Q: What does our DFT code (PBEsol+U) give for a hole in MgO at strains of +0.5% and +0.5%?
A: The self-trapping energy is 0.299 eV, the migration barrier is 0.390 eV and the optical trap depth is 1.90 eV.

Q: What does VASP (tuned hybrid, single points) give for a hole in corundum-structured Al2O3 under strains of −2% and 0%?
A: The self-trapping energy is 0.654 eV, the migration barrier is 0.295 eV and the optical trap depth is 2.60 eV.

Q: What does our DFT code (PBEsol+U) give for h⁺ in SnO2 (rutile) at +1% and −2% strain?
A: The self-trapping energy is 0.972 eV, the migration barrier is 0.489 eV and the optical trap depth is 2.46 eV.